DFT-r2SCAN gives Mg-doped rocksalt ZnO with 66.7% of the cation sites substituted (cell and ions relaxed to zero stress, single Mg32Zn16O48 SQS cell) (remark: the same calculation in r2SCAN+rVV10 missed its lab check) a relative energy with respect to the wurtzite phase of -79.7 meV per formula unit.

harmonic transition-state theory on optB88-vdW//rev-vdW-DF2 gives the reaction Ru(C2H5)Cp(CO)2* → Ru(cyclo[CCHCHCHCH])(C2H5)(CO)2* + H* on Ru(10-11) (remark: the same calculation in rev-vdW-DF2 missed its lab check on barriers; a ligand is bound by another atom than usual; a pose with a barely broken bond is lower) a base-10 logarithm of the per-site reverse rate constant in s⁻¹ at 300 °C and unit coverages of -2.5.